First-principles data

According to r2SCAN meta-GGA, ordered Ta0.5Nb0.5NiB (space group Amm2) has a Drude plasma energy ħΩ_p of 3.41 eV, a r.m.s. Fermi speed of 3.65 ×10⁵ m/s, a ρ·λ of 16.7 ×10⁻¹⁶ Ω m², a lowest plasma frequency ω_p of 2.18 eV, a highest plasma frequency ω_p in any direction of 4.05 eV and a best-axis ρλ of 11.5 ×10⁻¹⁶ Ω m². According to r2SCAN meta-GGA, β-MgPd3 has a formation energy per atom of -0.5 eV per atom. At the r2SCAN meta-GGA level, CaYO2(O2) (space group Cm) shows a mean Bader effective charge Q_B of Ca of 1.58 e, a mean Bader effective charge Q_B of Y of 2.19 e and a mean Bader effective charge Q_B of O of -0.94 e. At the r2SCAN meta-GGA level, Ru1 Y3 Zn2 (space group Cmmm) shows a density of states at the Fermi energy of 0.61 per eV per atom.